Task: estimate the DFT (LDA) result for BeZn₃S₄ in P3m1, trigonal.
Answer: electron effective mass 0.21 m_e

Q: What does DFT-PBEsol give for ZrPtS₄ in P2/m, monoclinic (under uniaxial strain of -4.5% in the [010] direction, other dimensions fixed) (remark: doubtful)?
A: The electron effective mass is 0.33 m_e.